Calculated properties

With r²SCAN+rVV10, we obtain for polar orthorhombic (Pca21) HfO2 ((111) film at -3% biaxial strain) a mean atomic charge of Hf from Bader analysis of 2.72 e and a mean atomic charge of O from Bader analysis of -1.36 e.
Calculations on polar orthorhombic (Pca21) Hf0.5Zr0.5O2 (clamped to the polar phase's (001) plane at +2% biaxial strain, in its own lowest orientation, one quasi-random Hf16Zr16O64 cell) with r²SCAN+rVV10 yield a mean atomic charge of Hf from Bader analysis of 2.73 e, a mean atomic charge of Zr from Bader analysis of 2.69 e and a mean atomic charge of O from Bader analysis of -1.36 e.